At the r2SCAN+rVV10 level, Li2Mn3I8 in R-3m shows a volumetric mass density of 4.59 g/cm³, a ΔE vs. competing phases of 52 meV/atom and a cohesive energy of 2.87 eV per atom.